Simulation summary

[PBE] fcc Sn, (111) surface plane, film thickness 8.4 Å: ⟨dNN⟩ = 3.209 Å, distance between the top and bottom atomic planes of the slab = 5.070 Å, closest atom–atom distance = 3.209 Å
[PBE] GeSiO4 in P21/c, (010) surface, 6.6 Å film: ⟨dNN⟩ = 1.774 Å, distance between the top and bottom atomic planes of the slab = 6.260 Å, closest atom–atom distance = 1.716 Å
[PBE] ScHfRu2 in P4/mmm, (110) surface plane, film thickness 9.1 Å: ⟨dNN⟩ = 2.718 Å, distance between the top and bottom atomic planes of the slab = 6.859 Å, closest atom–atom distance = 2.685 Å
[PBEsol] AlCu, (100)-oriented film, approx. thickness 11 Å, Ti instead of the outermost Al: ⟨dNN⟩ = 2.546 Å, vertical height h between the lowest and highest atoms = 9.758 Å, nearest-neighbor distance between a substituted site and the rest of the film = 2.679 Å
[PBEsol] SnGe4C in P3m1, (11-20) surface plane, film thickness 5.8 Å: ⟨dNN⟩ = 2.240 Å, distance between the top and bottom atomic planes of the slab = 5.021 Å, closest atom–atom distance = 1.513 Å
[PBE] TlBi2 in P6/mmm, (11-20) surface plane, film thickness 5.8 Å: ⟨dNN⟩ = 3.217 Å, distance between the top and bottom atomic planes of the slab = 2.585 Å, closest atom–atom distance = 3.093 Å
[PBE] CdZnSeTe in P3m1, (11-20) surface plane, film thickness 4.4 Å: ⟨dNN⟩ = 2.509 Å, distance between the top and bottom atomic planes of the slab = 2.633 Å, closest atom–atom distance = 2.417 Å
[LDA] CoAuAl3 in P3m1, (11-20) surface plane, film thickness 4.1 Å: ⟨dNN⟩ = 2.430 Å, distance between the top and bottom atomic planes of the slab = 2.253 Å, closest atom–atom distance = 2.376 Å